DFT results

Formula  Symmetry  Case  experimental value  Functional  Enthalpy of formation [eV per atom]
Ruddlesden-Popper strontium orthotitanate  I4/mmm  no spin  Sr2TiO4 (I4/mmm): formation enthalpy = -2287.4 kJ/mol (298 K)  r2SCAN meta-GGA  -3.35